With DFT (r2SCAN), we obtain for TiNb4N5 (C2/m) (at 6 GPa) an atomic volume of 10.3 Å3/atom.
With DFT (r2SCAN), we obtain for ordered Cd0.375Hg0.25Zn0.375S (P3m1, #156) (-1.5% uniaxial strain along [0001]) an atomic volume of 23.2 Å3/atom.
With HSE12s, we obtain for Zr2CoNiSi2 (C2/m, #12) (-0.75% uniaxial strain along [100]) an atomic volume of 14.5 Å3/atom.
With DFT (r2SCAN), we obtain for Ta4ReWMnFe (Pmm2, #25) (remark: doubtful) an atomic volume of 15.5 Å3/atom.
Calculations on Sc6SnTe4S (C2/m, #12) with DFT (PBEsol) yield an atomic volume of 23.2 Å3/atom.
Calculations on TiTa5Ge3 (R3, #146) (-0.8% biaxial strain in the (0001) plane) with DFT (PBEsol) yield an atomic volume of 17.4 Å3/atom.
Calculations on TiCo2IrSi5 (P3m1, #156) (+0.5% biaxial strain in the (0001) plane) with DFT (PBEsol) yield an atomic volume of 14.0 Å3/atom.
With SevenNet-0 (machine-learned potential), we obtain for TlCrF6 (R-3) an atomic volume of 15.9 Å3/atom.